PBE0-D3(BJ)//ωB97X-D3(BJ) predicts that the gas-phase dissociative electron attachment e⁻ + ZrCl(NMe2)2 → ZrCl(NMe2) + NMe2⁻ (remark: not checked against measurements; a ground state's spin is unsure) has an Eth (thermochemical, 0 K) of 3.51 eV. PBE0-D3(BJ)//ωB97X-D3(BJ) predicts that the gas-phase ion-pair formation e⁻ + MoO2Cl(OiPr) → MoO2(OiPr)⁺ + Cl⁻ + e⁻ (remark: not checked against measurements) has an Eth (thermochemical, 0 K) of 9.17 eV. r2SCAN-D4//ωB97X-D3(BJ) predicts that the gas-phase EI fragmentation pathway SiBr3I + e⁻ → SiBr2I + Br⁺ + 2e⁻ (remark: not checked against measurements) has an Eth (thermochemical, 0 K) of 15.40 eV. r2SCAN-D4//ωB97X-D3(BJ) predicts that the gas-phase dissociative ionization e⁻ + Co(allyl)(CO)3 → Co(allyl)(CO)2 + CO⁺ + 2 e⁻ (remark: not checked against measurements) has an Eth (thermochemical, 0 K) of 15.18 eV. PBE0-D3(BJ)//ωB97X-D3(BJ) gives the gas-phase dissociative electron attachment e⁻ + SnMe(SiH3) → SnMe + SiH3⁻ (remark: not checked against measurements) an Eth (thermochemical, 0 K) of 0.85 eV. ωB97M-V//ωB97X-D3(BJ) gives the gas-phase dissociative ionization e⁻ + NbCl4(SMe) → NbCl4⁺ + SMe + 2 e⁻ (remark: not checked against measurements) an Eth (thermochemical, 0 K) of 9.81 eV. r2SCAN-D4//ωB97X-D3(BJ) gives the gas-phase dissociative electron attachment e⁻ + TaF5(PMe3) → TaF5⁻ + PMe3 (remark: not checked against measurements) an Eth (thermochemical, 0 K) of 0.23 eV. CCSD(T)//ωB97X-D3(BJ) gives dissociative electron ionisation of an isolated CFClBrI molecule into CFClI⁺, atomic bromine and 2 outgoing electrons an Eth (thermochemical, 0 K) of 10.35 eV. B2GP-PLYP-D3(BJ)//ωB97X-D3(BJ) gives the gas-phase dissociative ionization e⁻ + Co(MeCp)H → CoH⁺ + MeCp + 2 e⁻ (remark: not checked against measurements) an Eth (thermochemical, 0 K) of 11.17 eV. ωB97M-V//ωB97X-D3(BJ) predicts that the gas-phase EI fragmentation pathway AsOF3 + e⁻ → AsF3 + O⁺ + 2e⁻ (remark: not checked against measurements) has an Eth (thermochemical, 0 K) of 16.40 eV. B2GP-PLYP-D3(BJ)//ωB97X-D3(BJ) gives the electron-induced heterolytic cleavage CH3CCl3 → CCl3CH2⁺ + H⁻ with isomerization of the cation in the gas phase (parent molecule: 1,1,1-trichloroethane) (remark: not checked against measurements) an Eth (thermochemical, 0 K) of 11.38 eV. ωB97M-V//ωB97X-D3(BJ) predicts that the gas-phase dissociative electron attachment e⁻ + Te(OH)(OMe) → Te(OH)⁻ + OCH3 (remark: not checked against measurements) has an Eth (thermochemical, 0 K) of 0.51 eV.